Calculated properties

Tm$_{2}$CdGe$_{2}$ in P4/mbm | PBEsol, harmonic | germanium mean force constant ⟨F⟩ calculated with PBEsol: 127 N/m